Calculated properties

Task: estimate the r2SCAN result for pyrite-type PdN2 (Pa-3).
Answer: spectral reflectance R(λ) at 450 nm 51 %, spectral reflectance R(λ) at 550 nm 49 %, spectral reflectance R(λ) at 633 nm 63 % and spectral reflectance R(λ) at 650 nm 66 %

Q: What does r2SCAN give for hexagonal ZnPdPr (No. 189)?
A: The spectral reflectance R(λ) at 450 nm is 48 %, the spectral reflectance R(λ) at 550 nm is 56 %, the spectral reflectance R(λ) at 633 nm is 56 % and the spectral reflectance R(λ) at 650 nm is 57 %.

Task: estimate the r2SCAN result for rhombohedral AlNi2La (No. 166).
Answer: spectral reflectance R(λ) at 450 nm 52 %, spectral reflectance R(λ) at 550 nm 56 %, spectral reflectance R(λ) at 633 nm 59 % and spectral reflectance R(λ) at 650 nm 60 %

Task: estimate the r2SCAN result for tetragonal Ga4AgCu3Ca2 (No. 115).
Answer: spectral reflectance R(λ) at 450 nm 70 %, spectral reflectance R(λ) at 550 nm 78 %, spectral reflectance R(λ) at 633 nm 77 % and spectral reflectance R(λ) at 650 nm 77 %

Task: estimate the r2SCAN result for orthorhombic InMg2Ca5 (No. 55).
Answer: spectral reflectance R(λ) at 450 nm 59 %, spectral reflectance R(λ) at 550 nm 67 %, spectral reflectance R(λ) at 633 nm 67 % and spectral reflectance R(λ) at 650 nm 69 %

Q: What does r2SCAN give for Cu2AuZn (Pmm2)?
A: The spectral reflectance R(λ) at 450 nm is 50 %, the spectral reflectance R(λ) at 550 nm is 71 %, the spectral reflectance R(λ) at 633 nm is 88 % and the spectral reflectance R(λ) at 650 nm is 89 %.

Q: What does r2SCAN give for FeRhPt2 (Cmmm)?
A: The spectral reflectance R(λ) at 450 nm is 67 %, the spectral reflectance R(λ) at 550 nm is 69 %, the spectral reflectance R(λ) at 633 nm is 71 % and the spectral reflectance R(λ) at 650 nm is 71 %.

Q: What does r2SCAN give for tetragonal ordered BaMg0.5Zn0.5 (No. 123)?
A: The spectral reflectance R(λ) at 450 nm is 53 %, the spectral reflectance R(λ) at 550 nm is 62 %, the spectral reflectance R(λ) at 633 nm is 49 % and the spectral reflectance R(λ) at 650 nm is 47 %.

Q: What does r2SCAN+rVV10 give for hexagonal Co2AsTe2 (No. 194)?
A: The spectral reflectance R(λ) at 450 nm is 48 %, the spectral reflectance R(λ) at 550 nm is 44 %, the spectral reflectance R(λ) at 633 nm is 52 % and the spectral reflectance R(λ) at 650 nm is 53 %.

Q: What does r2SCAN give for La3Ni9Si2 (Immm)?
A: The spectral reflectance R(λ) at 450 nm is 51 %, the spectral reflectance R(λ) at 550 nm is 58 %, the spectral reflectance R(λ) at 633 nm is 59 % and the spectral reflectance R(λ) at 650 nm is 59 %.

Q: What does r2SCAN give for hexagonal Ni2CaH6 (No. 191)?
A: The spectral reflectance R(λ) at 450 nm is 13 %, the spectral reflectance R(λ) at 550 nm is 22 %, the spectral reflectance R(λ) at 633 nm is 30 % and the spectral reflectance R(λ) at 650 nm is 30 %.

Q: What does r2SCAN give for Rh7Ga (Fm-3m)?
A: The spectral reflectance R(λ) at 450 nm is 71 %, the spectral reflectance R(λ) at 550 nm is 78 %, the spectral reflectance R(λ) at 633 nm is 81 % and the spectral reflectance R(λ) at 650 nm is 81 %.

Q: What does r2SCAN give for hexagonal SnAg3 (No. 187)?
A: The spectral reflectance R(λ) at 450 nm is 77 %, the spectral reflectance R(λ) at 550 nm is 81 %, the spectral reflectance R(λ) at 633 nm is 83 % and the spectral reflectance R(λ) at 650 nm is 84 %.

Task: estimate the r2SCAN result for Ti3Au2Al (P4/mmm).
Answer: spectral reflectance R(λ) at 450 nm 51 %, spectral reflectance R(λ) at 550 nm 51 %, spectral reflectance R(λ) at 633 nm 51 % and spectral reflectance R(λ) at 650 nm 51 %

Task: estimate the r2SCAN result for orthorhombic In5Zr2Mg (No. 55).
Answer: spectral reflectance R(λ) at 450 nm 55 %, spectral reflectance R(λ) at 550 nm 57 %, spectral reflectance R(λ) at 633 nm 53 % and spectral reflectance R(λ) at 650 nm 52 %

Q: What does r2SCAN give for Ti5Sb3P (P63/mcm)?
A: The spectral reflectance R(λ) at 450 nm is 43 %, the spectral reflectance R(λ) at 550 nm is 47 %, the spectral reflectance R(λ) at 633 nm is 52 % and the spectral reflectance R(λ) at 650 nm is 53 %.

Q: What does r2SCAN give for orthorhombic PtRuMoV (No. 47)?
A: The spectral reflectance R(λ) at 450 nm is 63 %, the spectral reflectance R(λ) at 550 nm is 63 %, the spectral reflectance R(λ) at 633 nm is 65 % and the spectral reflectance R(λ) at 650 nm is 65 %.

Task: estimate the r2SCAN result for Mg3Pt7 (C2/m).
Answer: spectral reflectance R(λ) at 450 nm 58 %, spectral reflectance R(λ) at 550 nm 59 %, spectral reflectance R(λ) at 633 nm 61 % and spectral reflectance R(λ) at 650 nm 62 %

Q: What does r2SCAN+rVV10 give for rhombohedral InZn3Sb3 (No. 148)?
A: The spectral reflectance R(λ) at 450 nm is 55 %, the spectral reflectance R(λ) at 550 nm is 49 %, the spectral reflectance R(λ) at 633 nm is 46 % and the spectral reflectance R(λ) at 650 nm is 46 %.

Task: estimate the r2SCAN+rVV10 result for orthorhombic Ba5Se4Br (No. 71).
Answer: spectral reflectance R(λ) at 450 nm 14 %, spectral reflectance R(λ) at 550 nm 10 %, spectral reflectance R(λ) at 633 nm 8 % and spectral reflectance R(λ) at 650 nm 7 %

Task: estimate the r2SCAN+rVV10 result for orthorhombic IST (In3SbTe2) (No. 71).
Answer: spectral reflectance R(λ) at 450 nm 62 %, spectral reflectance R(λ) at 550 nm 57 %, spectral reflectance R(λ) at 633 nm 49 % and spectral reflectance R(λ) at 650 nm 47 %

Q: What does r2SCAN give for cubic Rh2VMg (No. 225)?
A: The spectral reflectance R(λ) at 450 nm is 55 %, the spectral reflectance R(λ) at 550 nm is 55 %, the spectral reflectance R(λ) at 633 nm is 55 % and the spectral reflectance R(λ) at 650 nm is 55 %.

Task: estimate the r2SCAN result for orthorhombic NiZrMg (No. 63).
Answer: spectral reflectance R(λ) at 450 nm 50 %, spectral reflectance R(λ) at 550 nm 54 %, spectral reflectance R(λ) at 633 nm 62 % and spectral reflectance R(λ) at 650 nm 62 %

Q: What does r2SCAN give for Ba2PdPt3In4 (P-4m2)?
A: The spectral reflectance R(λ) at 450 nm is 42 %, the spectral reflectance R(λ) at 550 nm is 60 %, the spectral reflectance R(λ) at 633 nm is 64 % and the spectral reflectance R(λ) at 650 nm is 65 %.

Task: estimate the r2SCAN result for orthorhombic RhNiFe2 (No. 65).
Answer: spectral reflectance R(λ) at 450 nm 59 %, spectral reflectance R(λ) at 550 nm 59 %, spectral reflectance R(λ) at 633 nm 58 % and spectral reflectance R(λ) at 650 nm 57 %

Q: What does r2SCAN give for Zr2FeRh (P4/mmm)?
A: The spectral reflectance R(λ) at 450 nm is 51 %, the spectral reflectance R(λ) at 550 nm is 54 %, the spectral reflectance R(λ) at 633 nm is 61 % and the spectral reflectance R(λ) at 650 nm is 61 %.

Task: estimate the r2SCAN result for orthorhombic SnPd3Y4 (No. 25).
Answer: spectral reflectance R(λ) at 450 nm 44 %, spectral reflectance R(λ) at 550 nm 49 %, spectral reflectance R(λ) at 633 nm 52 % and spectral reflectance R(λ) at 650 nm 54 %

Q: What does r2SCAN give for monoclinic ZnRh2Ca2 (No. 15)?
A: The spectral reflectance R(λ) at 450 nm is 49 %, the spectral reflectance R(λ) at 550 nm is 51 %, the spectral reflectance R(λ) at 633 nm is 50 % and the spectral reflectance R(λ) at 650 nm is 51 %.

Q: What does r2SCAN+rVV10 give for Y8Ge3AsTe3 (R-3m)?
A: The spectral reflectance R(λ) at 450 nm is 34 %, the spectral reflectance R(λ) at 550 nm is 35 %, the spectral reflectance R(λ) at 633 nm is 39 % and the spectral reflectance R(λ) at 650 nm is 39 %.

Q: What does r2SCAN give for tetragonal AlZn2Rh4Hf (No. 123)?
A: The spectral reflectance R(λ) at 450 nm is 48 %, the spectral reflectance R(λ) at 550 nm is 51 %, the spectral reflectance R(λ) at 633 nm is 48 % and the spectral reflectance R(λ) at 650 nm is 48 %.

Task: estimate the r2SCAN result for Heusler GaCrFe2 (No. 225).
Answer: spectral reflectance R(λ) at 450 nm 55 %, spectral reflectance R(λ) at 550 nm 55 %, spectral reflectance R(λ) at 633 nm 57 % and spectral reflectance R(λ) at 650 nm 57 %

Q: What does r2SCAN give for orthorhombic AuPd4Mg (No. 65)?
A: The spectral reflectance R(λ) at 450 nm is 55 %, the spectral reflectance R(λ) at 550 nm is 60 %, the spectral reflectance R(λ) at 633 nm is 63 % and the spectral reflectance R(λ) at 650 nm is 64 %.